Computed values

With HISS, we obtain for a Si dangling bond (backed by two O and one Si) with added CH3 near the interface of SiO2 on Si(110) (1.4 Å into the amorphous SiO2 from interface 1) (remark: one site in one model; the site was built around H, so may be tight; a lower structure may be missing; not checked against measurements) a dissociation energy into the defect plus a free CH3 radical (positive if bound), charge 0 conserved of 3.27 eV, a CH3 dissociation energy to the free CH3 radical, Fermi level at the valence-band edge of silicon of 2.50 eV, an energy released on binding a free CH3 radical, Fermi level at the middle of the Si band gap of 3.20 eV and an energy to remove the bound CH3 as a free radical, with E_F at the CBM of Si of 3.27 eV.